With r²SCAN, we obtain for a Mo dopant on an Al site in tetragonal Al3Nb (space group I4/mmm) (lowest-energy inequivalent site, rich limits bounded by the elemental phases or spontaneous vacancy formation, competing compounds not considered) (remark: not checked against measurements) a heat of solution of bulk molybdenum at the Nb-rich limit of 1.45 eV and a heat of solution of bulk molybdenum at the Al-rich limit of 2.10 eV. With optB86b-vdW on r2SCAN geometries, we obtain for Cr on Al's site in AuAl2 (space group Fm-3m) (remark: not checked against measurements) a Cr impurity formation energy, referenced to bulk Cr and bulk Al of 1.72 eV. With PBEsol on r2SCAN geometries, we obtain for a Mn dopant on a vanadium site in trigonal V2N (space group P-31m) (element-rich limits at μ_i = μ_i(pure element) or where a vacancy formation energy reaches zero, other compounds neglected) (remark: not checked against measurements) a heat of solution of bulk manganese at the V-rich limit of 1.26 eV and a heat of solution of bulk manganese at the N-rich limit of -0.43 eV. Calculations on Re in an interstitial position in tetragonal AlTiN2 (space group I41/amd) (alloy with an ordered atomic arrangement) with RPBE on r2SCAN geometries (remark: not checked against measurements) yield a solution energy of Re relative to bulk Re of 10.32 eV. With RPBE on r2SCAN geometries, we obtain for a Nb dopant on a Ti site in tetragonal Ti2N (space group P42/mnm) (remark: not checked against measurements) a Nb impurity formation energy, referenced to bulk Nb and bulk Ti of 0.62 eV. With RPBE on r2SCAN geometries, we obtain for Ir on Al's site in NiAl (space group Pm-3m) (remark: not checked against measurements) an Ir impurity formation energy, referenced to bulk Ir and bulk Al of 1.37 eV. With PBEsol on r2SCAN geometries, we obtain for an Ag dopant on a N site in hexagonal TaN (space group P-62m) (element-rich limits at μ_i = μ_i(pure element) or where a vacancy formation energy reaches zero, other compounds neglected) (remark: not checked against measurements; may not be converged with the cell's size) a heat of solution of bulk silver at the Ta-rich limit of 7.48 eV and a heat of solution of bulk silver at the N-rich limit of 10.17 eV. Calculations on Ga in an interstitial position in hexagonal TaSi2 (space group P6222) with RPBE on r2SCAN geometries (remark: not checked against measurements; it pushes an atom of Si off its site) yield a solution energy of Ga relative to bulk Ga of 4.35 eV. With PBEsol on r2SCAN geometries, we obtain for a single interstitial Bi atom in a-Zr41Si11N48 (inserted into the largest voids, then relaxed, average over sites) (remark: not checked against measurements; a learned potential made the glass) a solution energy relative to bulk Bi of 1.11 eV. With r²SCAN, we obtain for a single interstitial Ag atom in a-Al2O3 (+1 charge state, Fermi level at the middle of the gap, averaged over supercells using the most stable site in each) (remark: not checked against measurements; a learned potential made the glass; the glass settled further in some cells) a solution energy relative to bulk Ag of 1.69 eV and a solution energy relative to a free silver atom of -1.18 eV. With r²SCAN, we obtain for Be on Zr's site in ZrSi2 (space group Cmcm) (remark: not checked against measurements) a Be impurity formation energy, referenced to bulk Be and bulk Zr of 4.33 eV. Calculations on vanadium in an interstitial position in orthorhombic Mo2C (space group Pbcn) with optB86b-vdW on r2SCAN geometries (remark: not checked against measurements) yield a solution energy of V relative to bulk V of 3.84 eV. With PBEsol on r2SCAN geometries, we obtain for a single interstitial Al atom in a-GeS2 (+3 charge state, Fermi level at the middle of the gap, averaged over supercells using the most stable site in each) (remark: not checked against measurements; a learned potential made the glass; charge or spin leaves the guest in some cells; the guest binds to a flaw of the glass in some cells) a solution energy relative to bulk Al of 0.40 eV and a solution energy relative to a free aluminum atom of -3.41 eV. With r²SCAN, we obtain for one F atom captured by the Ta monovacancy in trigonal Ta2C (space group P-3m1) (F with 3 neighboring Ta, incl. vacancy formation, μ_F from HF with H2 released, μ_Ta from pure Ta) (remark: not checked against measurements) an E_sol (no ZPE) of 4.39 eV and an E_sol (with ZPE) of 4.34 eV. With RPBE on r2SCAN geometries, we obtain for a Bi dopant on a C site in cubic ZrC (space group Fm-3m) (remark: not checked against measurements) a defect formation energy of dissolved Bi, carbon chemical potential from diamond, Bi from its bulk of 6.72 eV. With optB86b-vdW on r2SCAN geometries, we obtain for Cd in an interstitial position in cubic TiC (space group Fm-3m) (remark: not checked against measurements; it pushes an atom of C off its site) a solution energy of Cd relative to bulk Cd of 8.27 eV. With PBEsol on r2SCAN geometries, we obtain for interstitial Mo in Nb4N3 (space group I4/mmm) (remark: not checked against measurements) a solution energy of Mo relative to bulk Mo of 7.06 eV. Calculations on a single Ir interstitial in amorphous SiOₓ, x = 1.5 (+1 charge state, Fermi level at the middle of the gap, averaged over supercells using the most stable site in each) with r2SCAN+rVV10 on r2SCAN geometries (remark: not checked against measurements; the glass is a bond-switching model; the glass settled further in some cells) yield a solution energy relative to bulk Ir of 1.84 eV and a solution energy relative to a free iridium atom of -5.74 eV. Calculations on a K dopant on a W site in tetragonal WSi2 (space group I4/mmm) with optB86b-vdW on r2SCAN geometries (remark: not checked against measurements; may not be converged with the cell's size) yield a K impurity formation energy, referenced to bulk K and bulk W of 7.31 eV. With PBEsol on r2SCAN geometries, we obtain for an Al dopant on a Ru site in cubic RuSi (space group Pm-3m) (remark: not checked against measurements; may not be converged with the cell's size) an Al impurity formation energy, referenced to bulk Al and bulk Ru of 2.96 eV. With PBEsol on r2SCAN geometries, we obtain for Os in an interstitial position in hexagonal TiB2 (space group P6/mmm) (remark: not checked against measurements; may not be converged with the cell's size; it pushes an atom of B off its site) a solution energy of Os relative to bulk Os of 11.77 eV. Calculations on an Y dopant on a Ta site in tetragonal Ta4N5 (space group I4/m) (element-rich limits at μ_i = μ_i(pure element) or where a vacancy formation energy reaches zero, other compounds neglected) with r²SCAN (remark: not checked against measurements) yield a heat of solution of bulk yttrium at the Ta-rich limit of -0.51 eV and a heat of solution of bulk yttrium at the N-rich limit of -2.47 eV. With r²SCAN, we obtain for interstitial Mo in a-SiCN:H with 21 at.% H (+1 charge state, Fermi level at the middle of the gap, averaged over supercells using the most stable site in each) (remark: not checked against measurements; the glass is a bond-switching model; the guest binds to a flaw of the glass in some cells; the glass settled further in some cells) a solution energy relative to bulk Mo of 1.50 eV and a solution energy relative to a free molybdenum atom of -4.12 eV. With r²SCAN, we obtain for a Cd dopant on a Si site in orthorhombic RhSi (space group Pnma) (remark: not checked against measurements) a Cd impurity formation energy, referenced to bulk Cd and bulk Si of 2.69 eV.